DFT results

formula; symmetry; system; functional; result
orthorhombic barium yttrium silver telluride (BaYAgTe₃); Cmcm; La-on-Ba substitution (LaBa); HSE06; "transition level above valence band (+1/0) 1.33 eV; transition level below conduction band (+1/0) 0.03 eV"
Ba3V1.5As0.5O8; R-3m; random alloy; r2SCAN; "mixing energy -0.5 meV/atom; interaction parameter -0.017 eV per shared site; density 5.26 g/cm³; volume above Vegard's law 0.0 %"